r2SCAN with spin–orbit coupling gives the scandium titanium manganese silicide Sc2TiMnSi2 [No. 115] a μ_orb of Ti (spins ∥ c) of -0.015 μ_B, a μ_orb of Mn (spins ∥ c) of 0.014 μ_B, an orbital moment μL of Ti for spins parallel to the a axis of -0.012 μ_B and an orbital moment μL of Mn for spins parallel to the a axis of 0.008 μ_B.

r2SCAN meta-GGA predicts that Sr2Mg3Ir2 [C2/m] has an EFG Vzz (Ir) of 16.0 ×10²¹ V/m² and an Ir quadrupolar asymmetry parameter ηQ of 0.94.

r2SCAN+rVV10 predicts that Ba2Sb2As [Immm] has a visible light transmittance of a 10 nm film of 30 %.

r2SCAN+rVV10 with HSE06 band edges predicts that P4/nmm BiOF(001) on Pnna GeAsSe(001) (remark: this method missed its lab check) has a conduction band offset ΔEc (positive if lower in GeAsSe) of 0.63 eV.

r2SCAN+rVV10 and r2SCAN gives Sr2Ca2Bi2S [I4/mmm] a polaron-renormalized hole effective mass of 0.55 m_0.

r2SCAN meta-GGA predicts that CaPtAuAl5 intermetallic [No. 44] has an EFG Vzz (Au) of 4.82 ×10²¹ V/m², an Au quadrupolar asymmetry parameter ηQ of 0.70, an absolute value of the nuclear quadrupole coupling constant of gold of 63.7 MHz and a highest nuclear quadrupole resonance frequency of gold of 34.4 MHz.

r2SCAN with HSE06 band edges predicts that a H interstitial (H_i) in Ba3ZnON2 [No. 123] has a (+/0) CTL above the VBM of 1.29 eV and a (+/0) CTL below the CBM of 0.00 eV.

r2SCAN meta-GGA predicts that Sr3Ag intermetallic [No. 123] has a Fermi-level density of states of 0.55 per eV per atom and a band-structure Sommerfeld coefficient γ_band of 5.24 mJ/(mol K²).

r2SCAN meta-GGA predicts that Y4InGa intermetallic [No. 11] has an absolute value of the nuclear quadrupole coupling constant of gallium of 21.8 MHz and a highest nuclear quadrupole resonance frequency of gallium of 12.5 MHz.

r2SCAN+U predicts that Y2CoFeO6 [C2/m] has an EFG Vzz (Fe) of -1.43 ×10²¹ V/m² and a Fe quadrupolar asymmetry parameter ηQ of 0.79.

r2SCAN with HSE06 band edges predicts that interstitial H in Ba3Ir(CN)3 [P63/m] (in the growth that favours it most) has a ΔEf(q = +1) with the Fermi energy at the VBM of 0.05 eV.

r2SCAN meta-GGA gives SrFeO2Br [No. 12] a mean-field ordering temperature of 501 K and a θCW of -500 K.

r2SCAN with HSE06 band edges gives a S atom occupying a N lattice site (S_N) in BaSiN2 [No. 64] (8f (0, 0.1, 0.42), growth conditions giving the lowest defect formation energy) (remark: further charges may be stable) a ΔEf(q = +1) with the Fermi energy at the VBM of 0.89 eV.

r2SCAN with spin–orbit coupling predicts that VCo2Rh intermetallic [No. 123] has a magnetocrystalline anisotropy constant of 0.27 MJ/m³, a magnetic anisotropy energy (MAE) of 0.027 meV per magnetic atom, an anisotropy field of 1.5 T, a hardness parameter κ of 1.32 and a theoretical limit of the magnetic energy product (BH)_max of 39 kJ/m³.

r2SCAN meta-GGA gives ScZr2Fe intermetallic [No. 71] a mean spins by Hirshfeld partitioning (Fe) of 1.34 μB.

r2SCAN with HSE06 band edges predicts that a K antisite on the Na site (K_Na) in KNaSmTaO5 [No. 129] (at the allowed chemical potentials that minimize its formation energy) (remark: further charges may be stable) has a ΔEf(q = 0) with the Fermi energy at the VBM of 0.62 eV.

r2SCAN+U+rVV10 gives K2NiBr2Cl2 [No. 69] an absolute value of the nuclear quadrupole coupling constant of nickel of 80.1 MHz, a highest nuclear quadrupole resonance frequency of nickel of 40.2 MHz, an EFG Vzz (Br) of 21.7 ×10²¹ V/m², a Br quadrupolar asymmetry parameter ηQ of 0.25, an absolute value of the nuclear quadrupole coupling constant of bromine of 162 MHz and a highest nuclear quadrupole resonance frequency of bromine of 81.7 MHz.

r2SCAN meta-GGA gives α-Mg4B2S6O25 (T = 600 K) a heat-capacity-weighted anharmonic linewidth-to-frequency ratio in percent of 4.0.

r2SCAN with spin–orbit coupling predicts that the calcium phosphide Ca3P2 [No. 12] has an intrinsic carrier conc. (T = 900 K) of 2.2e+15 per cm³.

r2SCAN meta-GGA predicts that the magnesium iridium silicide Mg2Ir3Si [No. 166] has an absolute value of the nuclear quadrupole coupling constant of iridium of 589 MHz and a highest nuclear quadrupole resonance frequency of iridium of 295 MHz.

r2SCAN with spin–orbit coupling predicts that Ti5MnFe6 intermetallic [No. 71] has a magnetocrystalline anisotropy constant of 0.20 MJ/m³, a magnetic anisotropy energy (MAE) of 0.029 meV per magnetic atom, an anisotropy field of 0.85 T, a hardness parameter κ of 0.84 and a theoretical limit of the magnetic energy product (BH)_max of 72 kJ/m³.

r2SCAN+rVV10 shifted to the HSE06 gap gives the rubidium technetium sulfide Rb2TcS3 [No. 12] a n (λ = 589 nm, E at 8° to b) of 2.08, a 589 nm refractive index along an indicatrix axis inclined at 11° to a of 2.34 and a refractive index (589 nm, nearly ⊥ ab plane) of 2.79.

HSE06 hybrid DFT gives a Cd atom occupying a Si site (Cd_Si) in Si2N2O glass (avg. over sites) (remark: this method missed its lab check in oxides; a learned potential made the glass; only 1 of 6 sites gave a value) a vertical charge transition level above the VBM, charge -1 to 0 of 0.12 eV and a vertical trap depth below the conduction band edge for q = -1 → 0 of 4.66 eV.

r2SCAN with spin–orbit coupling gives the iron cobalt germanide FeCo2Ge2 [No. 51] a magnetocrystalline anisotropy constant of 0.40 MJ/m³, a magnetic anisotropy energy (MAE) of 0.078 meV per magnetic atom, an anisotropy field of 1.5 T, a hardness parameter κ of 1.04 and a theoretical limit of the magnetic energy product (BH)_max of 92 kJ/m³.